{"formula": "Mg₂NiO₄", "sg": "Cmmm", "xc": "r2SCAN", "remark": "doubtful", "hole effective mass (harmonic mean over directions) [mₑ]": 2.674}
{"formula": "Be₂BO₃H", "sg": "R3̄c", "case": "-3% biaxial strain in the (0001) plane", "xc": "mTASK", "remark": "doubtful", "hole effective mass (harmonic mean over directions) [mₑ]": 1.719}